Computed values

Q: What does rev-vdW-DF2 give for orthorhombic Si1 Te2 Ti1 (Pmm2)?
A: The density is 5.505 g/cm³, the mean distance to the nearest neighbour is 2.712 Å, the lattice constant a is 3.735 Å, the lattice constant b is 3.760 Å, the lattice constant c is 7.112 Å and the mean distance from the Te site to its first shell of neighbours is 2.863 Å.

Experiment gives Se2 Sn1 (trigonal, P-3m1) a density of 6.01 g/cm³.
Task: estimate the PBEsol result for cubic Se2 Sn1 (Fd-3m).
Answer: density 5.819 g/cm³, mean distance to the nearest neighbour 2.711 Å, lattice constant a 10.81 Å and mean distance from the Se site to its 3 nearest neighbours 2.711 Å